Compound & Symmetry & Case & Theory & Remark & Result \\
\hline
Pu$_{2}$Ni$_{2}$Sn & P4/mbm, #127 & - & GGA-PBEsol & not the ground state & lattice parameter a 7.018 Å; lattice constant c 3.814 Å \\
TiSnSe$_{4}$ & P-3m1, #164 & Ga$_{Sn}$, 1 out of 8 & r2SCAN+D3(BJ) & - & lattice parameter a 3.680 Å; lattice constant c 24.37 Å; doped-site bond distance d$_{avg}$, averaged over the 6 nearest neighbours 2.596 Å; relative change in volume per atom -1.562 % \\
Cu$_{2}$Ga$_{2}$STe$_{3}$ & C2, #5 & Zn$_{Cu}$, 1 out of 8 & r2SCAN meta-GGA & - & lattice parameter a 13.07 Å; cell parameter along the b axis 5.898 Å; lattice constant c 5.891 Å; average distance from the dopant atom to the nearest neighboring atom 2.368 Å; relative change in volume per atom 1.802 % \\
BaSrGa$_{2}$Al$_{2}$ & P4mm, #99 & Li$_{Ga}$ (site 1 of 2), 1 out of 8 & r2SCAN meta-GGA & - & lattice parameter a 4.419 Å; lattice constant c 8.349 Å; doped-site bond distance d$_{avg}$, averaged over the 4 nearest neighbours 2.712 Å; relative change in volume per atom 2.569 % \\
MgHfBi & I4/mmm, #139 & Mo$_{Hf}$, 1 out of 10 & r2SCAN meta-GGA & - & lattice parameter a 4.366 Å; lattice constant c 15.00 Å; doped-site bond distance d$_{avg}$, averaged over the 12 nearest neighbours 3.071 Å; relative change in volume per atom -1.387 % \\
PbBrI & R-3m, #166 & Te$_{I}$, 1 out of 8 & r2SCAN+rVV10 & - & lattice parameter a 4.452 Å; doped-site bond distance d$_{avg}$, averaged over the 3 nearest neighbours 3.087 Å; relative change in volume per atom -1.165 % \\
Ti6RuCu5 & Cmm2 & - & r2SCAN meta-GGA & - & lattice parameter a 4.371 Å; cell parameter along the b axis 13.15 Å; lattice constant c 5.952 Å; mass per unit volume 6.856 g/cm3; mean nearest-neighbour (NN) spacing 2.549 Å; minimum nearest-neighbour distance 2.530 Å \\
A15 Mo3Ge & Pm-3n & Al substituting for Mo, 1 in 24 & GGA-PBEsol & - & lattice parameter a 4.904 Å; doped-site bond distance d$_{avg}$, averaged over the 14 nearest neighbours 2.846 Å; relative change in volume per atom 0.038 % \\
Ag2GaAl4 & R-3m & Zn substituting for Ag, 1 in 8 & r2SCAN meta-GGA & - & lattice parameter a 2.929 Å; lattice constant c 46.24 Å; doped-site bond distance d$_{avg}$, averaged over the 12 nearest neighbours 2.844 Å; relative change in volume per atom -0.451 % \\
NaInSi$_{2}$O$_{6}$ & C2/c, #15 & B$_{Si}$, 1 out of 8 & HSE06 hybrid DFT & - & lattice parameter a 9.921 Å; cell parameter along the b axis 9.166 Å; lattice constant c 5.336 Å; doped-site bond distance d$_{avg}$, averaged over the 4 nearest neighbours 1.482 Å; relative change in volume per atom -1.312 % \\
Fe6CoPt & I4/mmm & Ag substituting for Pt, 1 in 4 & GGA-PBEsol & - & lattice parameter a 5.754 Å; lattice constant c 5.737 Å; doped-site bond distance d$_{avg}$, averaged over the 8 nearest neighbours 2.495 Å; relative change in volume per atom 0.048 % \\
Sc$_{6}$RuTe$_{2}$ & P31m, #157 & - & r2SCAN meta-GGA & - & lattice parameter a 7.732 Å; lattice constant c 3.841 Å \\
Nb$_{2}$PdSi$_{2}$ & P4/mbm, #127 & - & r2SCAN meta-GGA & - & lattice parameter a 6.415 Å; lattice constant c 3.679 Å \\
LaRh2Si2 & Fmmm & - & GGA-PBEsol & - & lattice parameter a 5.792 Å; cell parameter along the b axis 5.786 Å; lattice constant c 10.22 Å; mass per unit volume 7.772 g/cm3; mean nearest-neighbour (NN) spacing 2.555 Å; mean bond length at the La site for 16-fold coordination 3.224 Å \\
Sr$_{3}$Ga$_{8}$ & P-1, #2 & - & r2SCAN meta-GGA & - & lattice parameter a 4.351 Å; cell parameter along the b axis 4.620 Å; lattice constant c 13.19 Å \\
Ti$_{2}$Cr$_{2}$C$_{3}$ & R-3m, #166 & - & GGA-PBEsol & - & lattice parameter a 2.935 Å; lattice constant c 28.14 Å; mass per unit volume 5.595 g/cm3; mean nearest-neighbour (NN) spacing 2.030 Å; minimum nearest-neighbour distance 2.014 Å \\
Sc$_{2}$MnS$_{4}$ & C2/m, #12 & N$_{S}$ (4-fold site), 1 out of 16 & r2SCAN meta-GGA & - & lattice parameter a 13.48 Å; cell parameter along the b axis 3.673 Å; lattice constant c 6.339 Å; doped-site bond distance d$_{avg}$, averaged over the 4 nearest neighbours 2.083 Å; relative change in volume per atom -3.025 % \\
Mo$_{3}$VSeTe$_{7}$ & P3m1, #156 & Bi$_{Te}$ (site 6 of 7), 1 out of 21 & r2SCAN+rVV10 & - & lattice parameter a 3.513 Å; lattice constant c 28.18 Å; doped-site bond distance d$_{avg}$, averaged over the 3 nearest neighbours 2.891 Å; relative change in volume per atom 0.124 % \\
AuCu$_{2}$ & I4/mmm, #139 & - & r2SCAN meta-GGA & - & lattice parameter a 3.084 Å; lattice constant c 8.540 Å; mass per unit volume 13.25 g/cm3; mean nearest-neighbour (NN) spacing 2.555 Å; minimum nearest-neighbour distance 2.503 Å \\
Ba$_{3}$Zn$_{4}$Ga$_{2}$ & C2/m, #12 & - & r2SCAN meta-GGA & doubtful: the k-mesh, or the interpolation on it, may be too coarse & lattice parameter a 12.66 Å; cell parameter along the b axis 4.411 Å; lattice constant c 9.260 Å; conventional unit cell angle β 94.06 deg \\
CdBiSb & P1, #1 & - & r2SCAN meta-GGA & - & lattice parameter a 4.353 Å; cell parameter along the b axis 6.533 Å; lattice constant c 6.819 Å \\
stannite CZTS & - & Lu$_{Sn}$, 1 out of 4 & GGA-PBEsol & - & lattice parameter a 5.389 Å; lattice constant c 10.77 Å; doped-site bond distance d$_{avg}$, averaged over the 4 nearest neighbours 2.518 Å; relative change in volume per atom 0.588 % \\
BaMoF$_{6}$ & R-3, #148 & - & r2SCAN meta-GGA & - & lattice parameter a 6.468 Å; lattice constant c 15.57 Å; mass per unit volume 3.066 g/cm3; mean nearest-neighbour (NN) spacing 2.038 Å; minimum nearest-neighbour distance 1.959 Å \\
zirconium monosulfide & P4/nmm, #129 & Hf$_{Zr}$, 1 out of 16 & r2SCAN meta-GGA & - & lattice parameter a 3.593 Å; lattice constant c 5.559 Å; doped-site bond distance d$_{avg}$, averaged over the 6 nearest neighbours 2.652 Å; relative change in volume per atom -0.256 % \\
Ti$_{2}$GaC MAX phase & P6$_{3}$/mmc, #194 & N$_{C}$, 1 out of 8 & r2SCAN meta-GGA & - & lattice parameter a 3.062 Å; lattice constant c 13.31 Å; doped-site bond distance d$_{avg}$, averaged over the 6 nearest neighbours 2.091 Å; relative change in volume per atom -0.699 % \\
Zr$_{2}$S$_{3}$ & C2/m, #12 & - & r2SCAN meta-GGA & - & lattice parameter a 6.291 Å; cell parameter along the b axis 10.90 Å; lattice constant c 6.345 Å \\
Ta$_{2}$MoSi$_{2}$C$_{5}$ & P3m1, #156 & Al$_{Si}$ (site 1 of 2), 1 out of 8 & r2SCAN meta-GGA & - & lattice parameter a 3.236 Å; lattice constant c 13.69 Å; doped-site bond distance d$_{avg}$, averaged over the 4 nearest neighbours 2.035 Å; relative change in volume per atom 0.588 % \\
3C-gallium phosphide & - & Bi$_{P}$, 12.5% Bi-doped & HSE06 hybrid DFT & - & lattice parameter a 5.574 Å; doped-site bond distance d$_{avg}$, averaged over the 4 nearest neighbours 2.575 Å; relative change in volume per atom 6.099 % \\
Sc$_{6}$PtSn$_{2}$ & P31m, #157 & Ga$_{Sn}$, 1 out of 12 & r2SCAN meta-GGA & - & lattice parameter a 8.013 Å; lattice constant c 3.632 Å; doped-site bond distance d$_{avg}$, averaged over the 9 nearest neighbours 3.017 Å; relative change in volume per atom -0.549 % \\
MnFe2Pt2Ni5 & P4/mmm & Au substituting for Ni (next to 4 Fe, 4 Ni and 4 Pt), 20% Au & GGA-PBEsol & - & lattice parameter a 2.662 Å; lattice constant c 17.68 Å; doped-site bond distance d$_{avg}$, averaged over the 12 nearest neighbours 2.761 Å; relative change in volume per atom 5.666 % \\
Mg3TiZn8 & P3m1 & Cd substituting for Mg (next to 4 Mg and 12 Zn), 1 in 9 & r2SCAN meta-GGA & - & lattice parameter a 5.092 Å; lattice constant c 8.352 Å; doped-site bond distance d$_{avg}$, averaged over the 16 nearest neighbours 3.046 Å; relative change in volume per atom 0.086 % \\
VCo$_{2}$Ga & Fm-3m, #225 & Ir$_{Co}$, 25% Ir-doped & r2SCAN meta-GGA & - & lattice parameter a 5.829 Å; doped-site bond distance d$_{avg}$, averaged over the 8 nearest neighbours 2.561 Å; relative change in volume per atom 5.949 % \\